Computed values

interstitial H near the interface of ZrO2/SiO2 on Si(001), 0.7 Å into the amorphous SiO2 from interface 1, the upper (001) face of Si against SiO2, bonded to 2 Si at charge +1, bonded to 1 Zr at charge -1 by r²SCAN (remark: one site in one model; shallow levels aren't counted; its depth differs with its charge) → defect charge stable across the Si bandgap -1 e
B on Si's site near the interface of SiO2 on Si(001) (model 2), located in Si, interface 1 at a distance of 2.8 Å by r²SCAN (remark: one site in one model; shallow levels aren't counted; includes a wider rearrangement of the stack) → defect charge stable across the Si bandgap -1 e
oxygen vacancy near the Si2N2O/Si(001) interface, at a depth of 4.0 Å in amorphous Si2N2O from interface 1, 2-fold coordinated by Si by HSE06 (remark: one site in one model; shallow levels aren't counted) → defect charge stable across the Si bandgap 0.00 e
interstitial O near the interface of HfO2/SiO2 on Si(110), 4.0 Å into the amorphous HfO2 from interface 3, the second interface of SiO2 with HfO2, bonded to 2 Hf + 1 O at charge 0, bonded to 3 Hf at charge -2 by TASK (remark: one site in one model; shallow levels aren't counted; the defect moves or rebonds away from this site; its depth differs with its charge) → defect charge stable across the Si bandgap -2 e
Si dangling bond (backed by two Si and one O) with added O near the interface of Al2O3 on Si(001), 0.6 Å deep in Si, interface 2, bottom Si(001)/Al2O3 interface by r²SCAN (remark: one site in one model; shallow levels aren't counted; a lower structure may be missing; the passivant also bonds to other atoms) → defect charge stable across the Si bandgap -1 e
ordinary Si-Si bond with one extra S, near the interface of Si4O5N2 with Si(001), located in Si, interface 1 at a distance of 1.0 Å by r²SCAN (remark: one site in one model; shallow levels aren't counted) → defect charge stable across the Si bandgap 0.00 e
interstitial O near the interface of Hf0.5Zr0.5O2/SiO2 on Si(001), 1.5 Å into the amorphous SiO2 from interface 2, the first interface of SiO2 with Hf0.5Zr0.5O2, bonded to 1 O + 1 Si at charge 0, bonded to 2 Si at charge -2 by HISS (remark: one site in one model; shallow levels aren't counted) → defect charge stable across the Si bandgap -2 e